Compound; Case; Method; Remark; Result
In-Ga-Zn oxide (amorphous, 3:2:1 metal atomic ratio); "Ga atom (bonded to 4 O; 3.73 Å from the defect) at an O vacancy (charge +2; the missing O was bonded to 1 In and 2 Ga; nearest metals Ga at 1.9 Å, Ga at 2.1 Å, In at 2.1 Å, In at 3.3 Å and Ga at 3.5 Å)"; DFT-r2SCAN; "not checked against measurements; a learned potential made the glass; includes a lasting rearrangement of the glass; without the cell's charged background, about 0.2 eV higher per unit of positive charge; with the core hole its sign may differ"; "Ga 1s binding energy shift without final-state effects, relative to the Ga average in the defect-free film 0.89 eV; ΔEB(Ga 1s, initial state) with respect to the same site in the defect-free cell 0.63 eV"
H-covered InN(0001); "reaction In(CH3)3(g) + H* → In(CH3)2* + CH4(g) (exchange with a surface group; the molecule's C atom bonds to the surface group's H atom, and the rest of the molecule stays on the surface) at a surface In atom, H on three top atoms in four, 1.30 nm² cell"; transition-state theory on HSE06-D3(BJ)//r2SCAN+rVV10; "not checked against measurements; a carrier lies partly on the slab's underside; other bonds change too"; "log10 of the reaction rate per free site in s⁻¹ from the gas at 1 Torr and 400 °C -0.6; log10 of the reaction rate per free site in s⁻¹ from the gas at 1 Torr and 550 °C -0.5; log10 of the reaction rate per free site in s⁻¹ from the gas at 1 Torr and 700 °C -0.4"
amorphous Ga-Zn mixed oxide with a molar Ga-to-Zn ratio of 2:1; "O atom (bonded to 3 Ga; 3.32 Å from the defect) at an O vacancy holding one H (charge -1; as H on metal; the missing O was bonded to 3 Ga; nearest metals Ga at 1.5 Å, Ga at 2.0 Å, Zn at 2.7 Å, Ga at 2.8 Å and Zn at 3.4 Å)"; DFT-r2SCAN; "not checked against measurements; a learned potential made the glass; metals trap two of the electrons; without the cell's charged background, about 0.2 eV higher per unit of positive charge; with the core hole its sign may differ"; "O 1s binding energy shift without final-state effects, relative to the O average in the defect-free film -0.71 eV; ΔEB(O 1s, initial state) with respect to the same site in the defect-free cell -0.20 eV"
interstitial zinc near the interface between amorphous SiO₂ and amorphous InGaZnO₄ in model 2; 0.0 Å into the amorphous InGaZnO4 from interface 1, bonded to 4 O at charge +2; DFT-HSE06; "one site in one model; the defect moves or rebonds away from this site"; "net spin polarization N↑ − N↓ in charge state +2 0.00 μ_B; length of the shortest bond formed by the Zn atom, with O, charge state +2 1.905 angstrom; IAO charge on the zinc atom (q = +2) 1.51 e"